TlS2IO8 in C2/m, #12 was studied in DFT (r2SCAN), where its electron mass (along b) equals 0.60 m_e, its electron mass (at 12° from the normal to the ab plane) equals 5.4 m_e and its electron mass (at 12° from a) equals 35 m_e. WTe3O12 in P2, #3 was studied in DFT (r2SCAN), where its electron mass (along b) equals 0.53 m_e, its electron mass (at 3° from the normal to the ab plane) equals 0.55 m_e and its electron mass (at 3° from a) equals 0.85 m_e. Within DFT (r2SCAN), Dy2NpN4 in Pbam, #55 is found to have an electron mass (along c) of 0.87 m_e, an electron mass (along a) of 0.90 m_e and an electron mass (along b) of 8.7 m_e. Within DFT (r2SCAN), SrGa2O4 in P21/c, #14 is found to have an electron mass (at 3° from the normal to the bc plane) of 0.41 m_e and an electron mass (across that direction) of 0.37 m_e. Within r2SCAN+U, LiCoPdF6 in P42nm is found to have an electron mass (in the ab plane) of 2.1 m_e. K2MoI2Cl4 in C2/m, #12 was studied in r2SCAN+U+rVV10, where its electron mass (along b) equals 1.5 m_e and its electron mass (along c) equals 3.6 m_e. Li3Y3USe8 in R-3m was studied in r2SCAN+rVV10, where its electron mass (in the ab plane) equals 5.9 m_e. Within r2SCAN+rVV10, Rb2Li2ThTe4 in C2/m, #12 is found to have an electron mass (along b) of 0.42 m_e and an electron mass (along c) of 0.55 m_e. Mn(HF2)2 in Fddd, #70 was studied in r2SCAN+U, where its electron mass (along a) equals 0.51 m_e, its electron mass (along b) equals 0.53 m_e and its electron mass (along c) equals 0.57 m_e. PbGaBrCl2 in P21/m, #11 was studied in r2SCAN+rVV10, where its electron mass (along b) equals 0.39 m_e, its electron mass (at 4° from the normal to the bc plane) equals 0.60 m_e and its electron mass (at 4° from c) equals 0.78 m_e. CsEuI2Cl in P4/mbm, #127 was studied in r2SCAN+rVV10, where its electron mass (in the ab plane) equals 0.41 m_e and its electron mass (along c) equals 2.2 m_e. ZnS2O6Cl2 in P-3, #147 was studied in r2SCAN+rVV10, where its electron mass (in the ab plane) equals 1.3 m_e and its electron mass (along c) equals 1.4 m_e.